Computed values

With transition-state theory on r2SCAN+rVV10, we obtain for a single chromium adatom at the B-type step edge, with its triangular microfacet, on iridium (111) (remark: this method missed its lab check on barriers; the search for paths was incomplete; a saddle lies slightly off the traced path) a jump rate per path parallel to the step at its foot, 25 °C of 250000 s⁻¹, a jump rate per path parallel to the step at its foot, 100 °C of 5.9e+06 s⁻¹, a jump rate per path parallel to the step at its foot, 250 °C of 2.2e+08 s⁻¹ and a jump rate per path parallel to the step at its foot, 400 °C of 1.6e+09 s⁻¹. With transition-state theory on r2SCAN+rVV10, we obtain for a single titanium adatom at the B-type step edge, with its triangular microfacet, on magnesium (0001) (remark: this method missed its lab check on barriers; the adatom is metastable, as it's lower once it enters or rearranges the surface) a jump rate per path parallel to the step at its foot, 25 °C of 5.1e+09 s⁻¹, a jump rate per path parallel to the step at its foot, 100 °C of 1.7e+10 s⁻¹ and a jump rate per path parallel to the step at its foot, 250 °C of 7.2e+10 s⁻¹. Calculations on a single Zn adatom at a square-microfacet (A-type) step on the Ru(0001) surface with transition-state theory on r2SCAN+rVV10 with PBEsol's prefactor (remark: this method missed its lab check on barriers; the slab's magnetism may be an artefact) yield a jump rate per path parallel to the step at its foot, 25 °C of 26000 s⁻¹, a jump rate per path parallel to the step at its foot, 100 °C of 1.2e+06 s⁻¹, a jump rate per path parallel to the step at its foot, 250 °C of 9e+07 s⁻¹ and a jump rate per path parallel to the step at its foot, 400 °C of 1e+09 s⁻¹.